We ran LDA on a (001) surface slab of Fe3Co4 intermetallic (slab thickness ca. 10 Å, Miller indices {100} in the underlying cubic lattice, Pd substitution at the outermost Co positions) and found that its average DOS within approximately ±0.2 eV of the Fermi level is 0.880 states/eV per atom, its spin polarisation of the electronic states near the Fermi level is -64.56 % and its highest spin moment of any atom is 2.846 μ_B.

When BiIn3Se6 (bismuth indium selenide) (space group P21/m, No. 11) is calculated with r2SCAN, the minimum distance between any two atoms is 2.634 angstrom.

We ran r2SCAN on Zr2TiPt4Si4 (zirconium titanium platinum silicide) (space group Immm, No. 71) and found that its mean nearest-neighbour (NN) distance of titanium for a coordination number of 6 is 2.846 angstrom.

When the ThCuAsO(100) surface (space group P4/nmm, No. 129) (film thickness 7.9 Å) is calculated with SG4, the WF is 3.06 eV.

We ran N12-SX on the (110) surface of NiTaO4 (space group I41md) (4.6 Å film) and found that its highest spin moment of any atom is 0.888 μ_B.

We ran LDA on a (100) surface slab of Y2Ge3N4O3 (film thickness ~8 Å, plane indexed on the ordered lattice) and found that its electron affinity (EA) is 3.98 eV.

We ran BEEF-vdW on neutral antisite Ca on the Au sublattice in CaAuAl intermetallic (space group Pnma, No. 62) (periodic cell with 24 atoms) and found that its average DOS within approximately ±0.4 eV of the Fermi level is 0.499 states/eV per atom.

When the (010) facet of Mg2ZrIr3 intermetallic (space group Cmmm, No. 65) (film thickness 13.4 Å) is calculated with optB88-vdW, the average DOS within approximately ±0.2 eV of the Fermi level is 0.524 states/eV per atom.

We ran HSE06 on Ta4Co7RuAl4 intermetallic (space group P-43m, No. 215) (remark: doubtful: it includes the strain energy of another functional's geometry) and found that its formation energy from the elements is -0.60 eV/atom.

When lead orthosilicate (space group Pnma, No. 62) is calculated with WC (remark: doubtful: it includes the strain energy of another functional's geometry), the formation energy from the elements is -1.87 eV/atom. Measurements on Pb2SiO4 (phase not stated) find a formation enthalpy of -1.938 eV/atom (crystalline state).

When Cs2AgAuCl2Br4 (space group I4/mmm) is calculated with r2SCAN, the formation energy from the elements is -1.24 eV/atom.

When the (100) facet of V5Si (vanadium silicide) (space group Cmmm, No. 65) (film thickness 4.1 Å) is calculated with PBEsol, the WF is 4.66 eV.

We ran PBEsol on Au6Ag5Sn intermetallic (space group C2/m, No. 12) (remark: without LO-TO splitting) and found that its maximum zone-center phonon frequency (no LO-TO splitting) is 164 1/cm.

We ran HSEsol on the (001) facet of CoNi2Se4 (cobalt nickel selenide) (space group C2/m, No. 12) (film thickness 10.6 Å) and found that its WF is 5.33 eV.

When O substituting for N (site 6 of 8) in Ta3Nb5N8 (space group P3m1) (4.17% O) is calculated with PBEsol, the average DOS within approximately ±0.4 eV of the Fermi level is 0.095 states/eV per atom.

We ran DSH+SOC on a Sb substitutional on P (next to 3 Al and 1 In) in ordered In0.25Al0.75P0.75As0.25 (space group Amm2, No. 38) (1/12 substitution) and found that its calculated largest eigenvalue gap in the neighborhood of the Fermi level is 1.728 eV and its calculated gap between the highest occupied and lowest unoccupied levels is 1.728 eV.